{"formula": "indium monophosphide", "sg": "F-43m, no. 216", "case": "slip by 1/6[11-2] on the (111) plane, in the glide set, with 2×10²⁰ free holes per cm³", "xc": "PBEsol on r2SCAN geometries", "remark": "not checked against measurements", "unstable stacking fault energy γ_usf with relaxation only normal to the slip plane [mJ/m²]": 1054, "GSFE at full slip (normal relaxation only) [mJ/m²]": 19.0}
{"formula": "breaking of the Si-O bond of Si(OCH3)2(CH2CH2CH3)-OCH3 by acid hydrolysis with H3O⁺ as the aqueous etchant", "case": "3 further explicit waters, etchant at 1 mol/L, associative path", "xc": "LC-ωPBE-D3(BJ)/SMD//B3LYP-D4", "remark": "this method missed its lab check; probably too high, as the hydronium must stay beside the bond", "overall free-energy barrier ΔG‡ (25 °C, largest climb from the reactants or any earlier minimum) [kJ/mol]": 88.8, "log10(k_Eyring/s⁻¹) per bond at 25 °C with 1 mol/L etchant": -2.8}
{"formula": "the gas-phase dissociation SiHF → SiH + F", "xc": "ωB97M-V//ωB97X-D3(BJ)", "remark": "not checked against measurements", "bond dissociation energy at 0 K [eV]": 6.22}
{"formula": "gaseous Sb(OH)⁻", "case": "doublet, anion of: hydroxoantimony", "xc": "ωB97X-D3(BJ)", "ω_harm (mode 1 of 3, numbered by increasing wavenumber) [cm^-1]": 516, "ω_harm (mode 2 of 3, numbered by increasing wavenumber) [cm^-1]": 863, "ω_harm (mode 3 of 3, numbered by increasing wavenumber) [cm^-1]": 3908}
{"formula": "w-GaN:Lu with Lu at 33.3% of cation sites", "case": "(0001) film at 0% biaxial strain, one quasi-random Ga32Lu16N48 cell, single domain", "xc": "r2SCAN", "remark": "not checked against measurements", "e33 [C m⁻²]": 1.66, "e31 [C m⁻²]": -0.55, "e15 [C m⁻²]": -0.27, "thin-film piezoelectric stress constant e31,f (clamped) [C m⁻²]": -1.42}
{"formula": "bare W(110) slab", "case": "C atom (in C8H23HfN4; bonded to 2 H and N, and to 3 W of the surface) of reacted Hf(NMe2)4 (split into C8H23HfN4 (on W) and H (on W)), coverage 0.88 per nm²", "xc": "PBEsol ΔSCF on r2SCAN+rVV10 geometries", "remark": "its lab check passed, but had no case like this; other products may be lower", "BE(C 1s) relative to the Fermi edge with single-line experimental calibration [eV]": 285.55}
{"formula": "adlayer of Cp on Si-terminated NiSi2(111)", "case": "1.54 nm² cell", "xc": "optB88-vdW//rev-vdW-DF2", "remark": "not checked against measurements; lies above a mixture of thinner and denser layers in rev-vdW-DF2", "ΔEf per adsorbate at 3.3 nm^-2 vs. CH4(g) and H2(g), mean [eV]": 5.39, "ΔEf per adsorbate at 4.6 nm^-2 vs. CH4(g) and H2(g), mean [eV]": 5.67}
{"formula": "rutile TiO2 with 1 Ba for Ti and 1 O vacancy in 16 formula units", "case": "lowest arrangement found, stress-free, space group P1, the ideal rutile cell's axes a ≤ b", "xc": "LDA", "remark": "the same calculation in PBEsol on the r2SCAN+rVV10 structure missed its lab check; the rutile cell is partly reconstructed; the rutile cell can't hold a distortion that may lower it", "electronic contribution to the permittivity along a": 6.40, "ε^∞_bb": 6.57, "electronic (ion-clamped) permittivity along c": 7.35}
{"formula": "α-GeTe", "sg": "R3m", "case": "interstitial Cu", "xc": "r2SCAN+rVV10 with HSE06 band edges", "remark": "a lower state may be missing; this method missed its lab check", "most positive thermodynamically stable charge state [e]": 1, "minimum stable charge state [e]": 0.00}
{"formula": "gaseous AlMe2", "case": "name: dimethylaluminium", "xc": "binary-encounter-Bethe (BEB) theory on Hartree-Fock orbitals with an ωB97M-V threshold", "remark": "not checked against measurements", "total electron ionization cross section at 50 eV [Å²]": 9.64, "total electron ionization cross section at 70 eV [Å²]": 9.76, "total electron ionization cross section at 100 eV [Å²]": 9.14, "total electron ionization cross section at 200 eV [Å²]": 6.88, "total electron ionization cross section at 500 eV [Å²]": 3.87, "total electron ionization cross section at 1000 eV [Å²]": 2.31}
{"formula": "monoclinic ZrO2", "sg": "P21/c", "case": "interstitial O next to interstitial O, charge +1, spin 1/2, about C1 symmetry, nucleus: Zr with 8 O at 2.10 to 2.28 Å, 2.22 Å from the atom with the most spin", "xc": "DD-PBE0 on HSE06 geometries", "∫(ρ↑ − ρ↓) dV over the atom's Voronoi cell [electrons]": -0.011}
{"formula": "gaseous GaH3(NHMe2)", "case": "name: (dimethylamine)trihydridogallium", "xc": "B2GP-PLYP-D3(BJ)//ωB97X-D3(BJ)", "remark": "not checked against measurements; the ion is at best metastable; a dipole-bound anion wouldn't show in this basis", "adiabatic EA with the anion optimized to a complex of weakly interacting fragments [eV]": -0.59}
{"formula": "a-SiO2 (F coverage: 4.1 nm⁻²)", "case": "reaction RuO4 → RuO4* (with its Ru=O added across a bond of the surface's Si, which opens), 1.45 nm² cell", "xc": "r2SCAN+rVV10", "remark": "not checked against measurements; one patch of a glass that a learned potential made; the product is barely a minimum; the slab has a lower form", "ΔE_rxn (separated reactants → adsorbed products) [eV]": 0.51}
{"formula": "gas-phase electron-impact dissociative ionization e + SeO(OH) → SeO⁺ + OH + 2e", "xc": "PBE0-D3(BJ)//ωB97X-D3(BJ)", "remark": "not checked against measurements", "0 K thermochemical threshold energy [eV]": 12.69}
{"formula": "H interstitial defect in amorphous In2O3", "case": "180-atom sample no. 2", "xc": "HSE06", "remark": "a learned potential made the glass; not checked against measurements; the RPA puts such levels lower in energy", "level depth EC − ε(+1/-1) with each charge at its own most stable site (charge -1 limited to the hydride form) [eV]": -1.47, "thermodynamic (+1/-1) level measured downwards from the conduction band minimum, with the site optimized separately for each charge state [eV]": -1.22}
{"formula": "wurtzite Al0.75Sc0.25N with Zn on 2.08% of the cation sites and Hf on 2.08% of the cation sites", "case": "stress-free, one quasi-random Al34Sc12HfZnN48 cell", "xc": "HSE06", "remark": "this method missed its lab check", "calculated bandgap (counting any defect levels) [eV]": 4.61}